1. Sn<sub>3</sub>S<sub>2</sub> in P2<sub>1</sub>/m: DFT (PBE) mean distance from the S site to its 5 nearest neighbours 2.861 Å